First-principles data

| compound | symmetry | system | functional | remark | result |
|---|---|---|---|---|---|
| SiO2(101) (α-cristobalite, 4.9 single silanols/nm²) | - | band of the rock of CH3 bonded to Si (the highest in wavenumber of 3 such; 3 modes per cell) at the reacting site before the step O-SiMe3* + ZrCp(NMe2)3 → O-Zr(C5H5)(NMe2)2* + SiMe3(NMe2) (earlier: SiMe3(NMe2) binds at O-H and loses NMe2 as HNMe2), lateral cell size 1.6 nm² | r2SCAN+rVV10 | - | relative contribution of the named vibration to the band 71 % |
| (0001) surface of ruthenium with every fcc hollow occupied by one hydrogen atom | - | N atom (in a molecule with no bond to the surface; bonded to 2 C and Si) of intact adsorbed SiMe3(NEt2), adsorbate coverage of 0.99 per nm² | RPBE ΔSCF on r2SCAN+rVV10 geometries | its lab check passed, but had no case like this; at best metastable, as a reacted form is lower; the hole is probably overscreened in this small cell | N 1s core-level binding energy relative to E_F (calibrated against one experimental peak) 397.68 eV |
| Ge(100)-(2×1), with one H on each dimer atom | - | etch step (*Ge)2(*GeH)Ge(NH2) + HF(g) → (*Ge)2GeF(NH2) + *GeH2 (HF breaking the Ge-Ge dimer bond), 1.28 nm² cell | r2SCAN+rVV10 | so low a frequency is only rough | lower limit on the imaginary-mode frequency ν_i at the saddle point 114 1/cm |
| dissociation of adsorbed CH3CH2I into adsorbed CH3CHI and H on CO-precovered Mo(110) (10.7 CO per nm²) | - | simulation cell of 1.12 nm² in the surface plane | harmonic transition-state theory on RPBE//rev-vdW-DF2 | the reactant is unbound in this method, so this means little | base-10 logarithm of the forward reaction rate constant in s⁻¹ at 200 °C -9.9; base-10 logarithm of the forward reaction rate constant in s⁻¹ at 300 °C -6.1; base-10 logarithm of the forward reaction rate constant in s⁻¹ at 400 °C -3.3 |
| θ-Al2O3 | C2/m | N on O's site next to a vacancy of Al, charge -3, spin 1/2, on the Al site with 4 O at a mean 1.77 Å and the O site with 3 Al at a mean 1.83 Å, about Cs symmetry, nucleus: Al with 4 O at 1.75 to 1.78 Å, 4.25 Å from the atom with the most spin | DD-PBE0 on HSE06 geometries | the isotropic part lacks core polarization | isotropic ²⁷Al HFCC 5.58 MHz; b(²⁷Al) = (A_∥ − A_iso)/2 0.71 MHz |
| o-hafnium oxide | Pca21 | aluminum-hydrogen pair (Al_Hf–H_i), charge -1, spin 1/2, about C1 symmetry, nucleus: Hf with 7 O at 2.04 to 2.26 Å, 3.22 Å from the atom with the most spin | DD-PBE0 on HSE06 geometries | this charge is never the stable one; the electron may be partly the host's own | ∫(ρ↑ − ρ↓) dV over the atom's Voronoi cell 0.216 electrons |
| alpha-gallium nitride | - | phosphorus-vacancy pair (P_N–V_Ga), charge -3, Cs symmetry, local vibrational mode: the 2nd highest of 3, in a phonon gap | PBEsol at r2SCAN's lattice | its lab check passed, but had no case like this | harmonic wavenumber ν̃ 404 1/cm |
| monoclinic gallium oxide | - | carbon-tin pair (C_O–Sn_Ga), global-minimum configuration found for each charge state | DD-r2SCAN | not checked against measurements | relaxation volume in charge state -1 with the Fermi level at the valence band maximum 16.2 Å³; defect relaxation volume in charge state -1 at E_F = E_CBM 9.0 Å³; dΔE_f/dε for (001) in-plane biaxial strain (positive in tension), q = -1, ε_F = 0 at the VBM -308 meV/%; strain derivative of the defect formation energy under uniaxial tension along [100], charge state -1, Fermi level at the VBM -86 meV/% |
| amorphous AlOF | - | ligand transfer F* + AlH(CH3)2 → H* + AlF(CH3)2, which hands H to a top Al atom (originally bonded to 4 F and 2 O), lateral cell area of 1.39 nm² | RPBE//r2SCAN+rVV10 | not checked against measurements; one site of one small amorphous model; the starting site has a lower form | lowest bound-state energy found, referenced to the separated reactants -1.06 eV |
| monoclinic zirconia | - | molybdenum dopant on a zirconium site (Mo_Zr), charge 0, spin 1, about C1 symmetry, nucleus: O with 1 Mo at 2.16 Å and 3 Zr at 2.16 to 2.27 Å, 2.16 Å from the atom with the most spin | HSE06 | - | oxygen-17 hyperfine interaction tensor eigenvalue closest to zero -0.17 MHz; ¹⁷O principal hyperfine coupling constant (middle by magnitude) -3.64 MHz; principal component of A(¹⁷O) with the largest absolute value 4.21 MHz; core-polarization contribution to the ¹⁷O isotropic hyperfine coupling constant 1.27 MHz |
| MgO | Fm-3m | Sc on Mg's site next to a vacancy of Mg, charge +1, spin 1, about C2v symmetry, nucleus: Sc with 6 O at 2.04 to 2.18 Å, part of the defect, 4.6 Å from the atom with the most spin | r2SCAN on HSE06 geometries | not checked against measurements; HSE06, which gave the structure, may spread the hole too far | ⁴⁵Sc quadrupolar coupling constant C_Q 7.83 MHz |
| gallium on the silicon site near the interface of Si3N4 on polar-face GaN | - | 0.8 Å into the amorphous Si3N4 from interface 2, the N face, (000-1), of GaN against Si3N4, at a site bonded to 4 N | TASK | one site in one model; one charge is only metastable; the glass itself may hold the carrier; the same calculation in HSE06 missed its lab check | (0/-1) charge transition level above the VBM of GaN 0.35 eV |